{"compound": "BaAu5", "space_group": "P6/mmm", "system": "(10-10) surface, 8.0 Å film", "method": "DFT (PBEsol)", "electronic DOS in a window of about ±0.2 eV centered on the Fermi energy [states/eV per atom]": 0.632}
{"compound": "ZrTe2", "space_group": "R-3m", "method": "DFT (LDA)", "electronic DOS in a window of about ±0.2 eV centered on the Fermi energy [states/eV per atom]": 0.308, "Fermi velocity averaged over the Fermi surface [10⁵ m/s]": 4.541}
{"compound": "MoCr4", "space_group": "I4/m", "method": "DFT (LDA)", "electronic DOS in a window of about ±0.2 eV centered on the Fermi energy [states/eV per atom]": 0.770}
{"compound": "Ca3Rh", "space_group": "Pnma", "system": "(010) surface, 9.3 Å film", "method": "DFT (PBEsol)", "electronic DOS in a window of about ±0.2 eV centered on the Fermi energy [states/eV per atom]": 0.435}
{"compound": "(100)-oriented BaScAu surface", "space_group": "P4/nmm", "system": "9.6 Å thick film", "method": "DFT (r2SCAN)", "electronic DOS in a window of about ±0.2 eV centered on the Fermi energy [states/eV per atom]": 1.280}
{"compound": "(101)-oriented Ti5InBi2 surface", "space_group": "I4/mcm", "system": "12.0 Å thick film", "method": "DFT (LDA)", "electronic DOS in a window of about ±0.2 eV centered on the Fermi energy [states/eV per atom]": 1.301}
{"compound": "(110)-oriented Sc3Hf4Zr4 surface", "space_group": "Immm", "system": "7.7 Å thick film", "method": "DFT (r2SCAN)", "electronic DOS in a window of about ±0.2 eV centered on the Fermi energy [states/eV per atom]": 1.565}
{"compound": "Ta4WC5", "system": "thin film exposing the (100) face, ~14 Å thick ({211} of the parent cubic lattice), outermost Ta replaced by Nb", "method": "HISS", "electronic DOS in a window of about ±0.2 eV centered on the Fermi energy [states/eV per atom]": 0.351}
{"compound": "BaCuSi", "space_group": "P4/nmm", "system": "(100) surface, 6.2 Å film", "method": "rev-vdW-DF2", "electronic DOS in a window of about ±0.2 eV centered on the Fermi energy [states/eV per atom]": 0.645}
{"compound": "TiCo", "space_group": "Cmcm", "method": "r2SCAN+rVV10", "electronic DOS in a window of about ±0.2 eV centered on the Fermi energy [states/eV per atom]": 0.455}
{"compound": "(100)-oriented Pd8Au2Te surface", "space_group": "C2/m", "system": "13.7 Å thick film", "method": "DFT (PBEsol)", "electronic DOS in a window of about ±0.2 eV centered on the Fermi energy [states/eV per atom]": 0.882}
{"compound": "(11-20)-oriented Co2Pt2Ni3 surface", "space_group": "R3m", "system": "5.2 Å thick film", "method": "DFT (r2SCAN)", "electronic DOS in a window of about ±0.2 eV centered on the Fermi energy [states/eV per atom]": 0.822, "electron spin polarization in an energy window around EF [%]": -54.35, "maximum atom-resolved spin moment [μ_B]": 2.193}
{"compound": "(110)-oriented CoB surface", "space_group": "I41/amd", "system": "5.2 Å thick film", "method": "r2SCAN+rVV10", "electronic DOS in a window of about ±0.2 eV centered on the Fermi energy [states/eV per atom]": 0.621}
{"compound": "Mg2Zr2Ti", "space_group": "I4/mmm", "system": "(110) surface, 8.5 Å film", "method": "DFT (r2SCAN)", "electronic DOS in a window of about ±0.2 eV centered on the Fermi energy [states/eV per atom]": 1.109}
{"compound": "(110)-oriented Mo4Rh5Zn surface", "space_group": "P4/mmm", "system": "3.9 Å thick film", "method": "WC", "electronic DOS in a window of about ±0.2 eV centered on the Fermi energy [states/eV per atom]": 1.007}
{"compound": "MgLa2Y", "space_group": "P4mm", "method": "HISS", "electronic DOS in a window of about ±0.2 eV centered on the Fermi energy [states/eV per atom]": 1.050, "Fermi velocity averaged over the Fermi surface [10⁵ m/s]": 3.279}
{"compound": "Hf6CuZn5", "space_group": "Immm", "system": "(001) surface, 20.7 Å film", "method": "r2SCAN+SOC", "electronic DOS in a window of about ±0.2 eV centered on the Fermi energy [states/eV per atom]": 0.699}
{"compound": "CaScSe2", "space_group": "R-3m", "method": "DFT (r2SCAN)", "electronic DOS in a window of about ±0.2 eV centered on the Fermi energy [states/eV per atom]": 0.487, "Fermi velocity averaged over the Fermi surface [10⁵ m/s]": 4.636}
{"compound": "(10-10)-oriented MgLaPd2Ge2 surface", "space_group": "P-3m1", "system": "15.0 Å thick film", "method": "DFT (PBEsol)", "electronic DOS in a window of about ±0.2 eV centered on the Fermi energy [states/eV per atom]": 0.583}
{"compound": "ScZrBi", "system": "(001) film, about 8 Å thick (on the ordered crystal's own axes), with Hf for the outermost Sc", "method": "hybrid DFT (HSE06)", "electronic DOS in a window of about ±0.2 eV centered on the Fermi energy [states/eV per atom]": 0.819}
{"compound": "LaZrAs", "space_group": "P4/nmm", "method": "LDA (VWN)", "electronic DOS in a window of about ±0.2 eV centered on the Fermi energy [states/eV per atom]": 0.878}
{"compound": "(100)-oriented Cu2In2Sb surface", "space_group": "C2/m", "system": "12.9 Å thick film", "method": "optB86b-vdW", "electronic DOS in a window of about ±0.2 eV centered on the Fermi energy [states/eV per atom]": 0.461}
{"compound": "MnHgSe2", "space_group": "R-3m", "method": "DFT (r2SCAN)", "electronic DOS in a window of about ±0.2 eV centered on the Fermi energy [states/eV per atom]": 0.114, "electron spin polarization in an energy window around EF [%]": 92.97, "maximum atom-resolved spin moment [μ_B]": 3.382}
{"compound": "CaIn2Ir4Sn4", "system": "thin film exposing the (001) face, film thickness ~14 Å, plane indexed on the ordered lattice, Ge replacing the outermost Sn atoms", "method": "DFT (PBEsol)", "electronic DOS in a window of about ±0.2 eV centered on the Fermi energy [states/eV per atom]": 0.443}
{"compound": "(11-20)-oriented ordered Hf0.5Zr0.5As0.5P0.5 surface", "space_group": "P-3m1", "system": "7.4 Å thick film", "method": "rev-vdW-DF2", "electronic DOS in a window of about ±0.2 eV centered on the Fermi energy [states/eV per atom]": 0.599}
{"compound": "WReO6", "space_group": "Amm2", "system": "sheet, 1 layer", "method": "rev-vdW-DF2", "electronic DOS in a window of about ±0.2 eV centered on the Fermi energy [states/eV per atom]": 0.367}
{"compound": "CrCo5Al4", "space_group": "P4/mmm", "method": "hybrid DFT (HSE06)", "electronic DOS in a window of about ±0.2 eV centered on the Fermi energy [states/eV per atom]": 0.163, "electron spin polarization in an energy window around EF [%]": 45.97, "maximum atom-resolved spin moment [μ_B]": 1.646}
{"compound": "Nb5Te", "space_group": "Cmmm", "system": "(010) surface, 20.6 Å film", "method": "DFT (PBEsol)", "electronic DOS in a window of about ±0.2 eV centered on the Fermi energy [states/eV per atom]": 0.891}
{"compound": "(10-10)-oriented Y4PdZn2Al surface", "space_group": "R-3m", "system": "7.2 Å thick film", "method": "HSEsol", "electronic DOS in a window of about ±0.2 eV centered on the Fermi energy [states/eV per atom]": 0.687}
{"compound": "TiVSn", "space_group": "I4/mmm", "method": "HSE12s", "electronic DOS in a window of about ±0.2 eV centered on the Fermi energy [states/eV per atom]": 0.541}
{"compound": "(110)-oriented LaHfRh2 surface", "space_group": "P4/mmm", "system": "9.2 Å thick film", "method": "hybrid DFT (HSE06)", "electronic DOS in a window of about ±0.2 eV centered on the Fermi energy [states/eV per atom]": 0.572}
{"compound": "(11-20)-oriented Co2NiAl4 surface", "space_group": "R3m", "system": "5.4 Å thick film", "method": "hybrid DFT (HSE06)", "electronic DOS in a window of about ±0.2 eV centered on the Fermi energy [states/eV per atom]": 0.228, "electron spin polarization in an energy window around EF [%]": 23.96, "maximum atom-resolved spin moment [μ_B]": 1.815}